formula	symmetry	functional	remark	result
Ca1 O4	P2/m	LDA	-	density of states within about 0.2 eV of the Fermi energy 0.789 states/eV per atom
CrAu5	P4/mmm	r²SCAN	not the ground state	density of states within about 0.2 eV of the Fermi energy 0.443 states/eV per atom; spin polarisation of the electronic states near the Fermi level 23.76 %; highest spin magnetic moment among all atomic sites 3.788 μB
VWSi2C4	P3m1	SG4	-	density of states within about 0.2 eV of the Fermi energy 0.310 states/eV per atom
CsHg2	Imma	HSE06	doubtful: it relaxed to a cell whose proportions differ from the given one's by over 8%	density of states within about 0.2 eV of the Fermi energy 0.550 states/eV per atom